DFT results

formula  symmetry  system  theory  remark  energy relative to the P3221 structure [meV/atom]
silicon dioxide  #180  -  RPBE  -  0.26
elemental selenium  #55  -  r²SCAN+rVV10  doubtful: it includes the strain energy of another functional's geometry  176.5
rutile GeO2  P42/mnm  -  r²SCAN  doubtful: it includes the strain energy of another functional's geometry  -111.1
stannic oxide  #152  -  SevenNet-l3i5 (machine-learned potential)  -  -0.41
rock-salt mercuric telluride  #225  initial structure: rock salt  rSCAN  doubtful: it includes the strain energy of another functional's geometry  106.5